r²SCAN ΔSCF on r²SCAN+rVV10 geometries run on bare monoclinic HfO2(001), surface O atom (bonded to 2 Hf, and to Zr of the adsorbate; 0.2 Å above the adsorbate-free surface's top heavy atom) beside intact adsorbed ZrCl4, coverage 0.95 per nm² (remark: its lab check passed, but had no case like this; the surface is metastable, as it has a lower form; partly dissociated, with a bond stretched by over 18%; a bond of the surface opens) finished: O 1s BE (vs. E_vac of the adsorbate-free surface, one-point calibration to experiment) = 536.09 eV, XPS chemical shift of O 1s from the substrate component = 0.05 eV, initial-state contribution to the O 1s core-level shift relative to the substrate peak = -0.01 eV, O 1s XPS shift due to final-state effects, measured from the substrate's own peak = 0.06 eV
r²SCAN ΔSCF on r²SCAN+rVV10 geometries run on amorphous SiO2 with 4.1 OH per nm², O atom (in ClOV; bonded to V; accepting an H bond from O) of the adsorbed product of the step O-H* + O-VOCl2* → (O)2VOCl* + HCl (earlier: VOCl3 binds at O-H and loses Cl as HCl), coverage 0.69 per nm² (remark: its lab check passed, but had no case like this; one small patch, and a learned potential made the glass; the surface is metastable, as it has a lower form; the product may have lower forms) finished: O 1s BE (vs. E_vac of the adsorbate-free surface, one-point calibration to experiment) = 537.56 eV, XPS chemical shift of O 1s from the substrate component = -0.64 eV, initial-state contribution to the O 1s core-level shift relative to the substrate peak = 0.75 eV, O 1s XPS shift due to final-state effects, measured from the substrate's own peak = -1.39 eV